α-Bi$_{2}$Te$_{3}$, -3.6% uniaxial strain along [1-100] by HSE06+D3 (remark: without LO-TO splitting) → highest optical phonon frequency at Γ 152 1/cm [observed: unstrained Bi2Te3 (R-3m): highest zone-centre phonon = 134 cm⁻¹ (single crystal, 298 K, A1g Raman mode, bulk, Raman spectroscopy)]
tetragonal CaCu$_{2}$SiSe$_{4}$ [I$\bar{4}$2m, #121] by HSE06 → calculated band gap E$_{g}$ 2.3 eV
trigonal barium strontium palladium phosphide (BaSrPd$_{2}$P$_{2}$) [P$\bar{3}$m1, #164] by HSE06 (remark: without LO-TO splitting) → highest optical phonon frequency at Γ 287 1/cm
trigonal potassium scandium niobium oxide (K$_{3}$ScNb$_{2}$O$_{8}$) [P$\bar{3}$m1, #164] by r2SCAN → volume 16 A^3/atom
orthorhombic aluminum sulfide (AlS) [Pnnm, #58] by PBEsol → volume 23 A^3/atom
ScTlSe2 [P63/mmc] by PBEsol → lowest Γ-point phonon frequency excluding acoustic modes (imaginary reported as negative) 35.92 1/cm
Rb3Cu2I5 [Immm] by HSE06 → volume 38 A^3/atom
YPd7 [Fm-3m] by r2SCAN → volume 16 A^3/atom